Computed values

When IrSbSe4 (space group P21/m) is calculated with r²SCAN+rVV10, the ΔHf is -0.2 eV per atom.